Simulation summary

When the (110) surface of Ba2AlTaO6 (Fm-3m) (another cut) is calculated with r²SCAN (remark: may be polar), the specific surface energy is 3.40 J/m^2.